Simulation summary

According to DFT-PBEsol, Hf3Co2Si3 (Cmcm) (compare: mixture) has a volume V from the PBE functional revised for solids (PBEsol) of 14.76 Å³ per atom, a formation energy calculated with the PBEsol functional of -0.912 eV per atom and a maximum atomic moment m_max at the PBEsol level of 0.00 μ_B.
At the DFT-PBEsol level, CoLaSb₂ (P4/nmm) (compare: mixture) shows a volume V from the PBE functional revised for solids (PBEsol) of 23.46 Å³ per atom, a formation energy calculated with the PBEsol functional of -0.690 eV per atom and a maximum atomic moment m_max at the PBEsol level of 0.86 μ_B.
According to DFT-PBEsol, AlNb₃C₂ (P6₃/mmc) (compare: elements) has a volume V from the PBE functional revised for solids (PBEsol) of 13.20 Å³ per atom and a formation energy calculated with the PBEsol functional of -0.625 eV per atom.
According to DFT-PBEsol, 211 MAX phase AlZr₂C (compare: mixture) has a volume V from the PBE functional revised for solids (PBEsol) of 16.99 Å³ per atom and a formation energy calculated with the PBEsol functional of -0.707 eV per atom.
According to DFT-PBEsol, AuTi5N4 (R-3m) (compare: mixture) has a volume V from the PBE functional revised for solids (PBEsol) of 10.80 Å³ per atom and a formation energy calculated with the PBEsol functional of -1.638 eV per atom.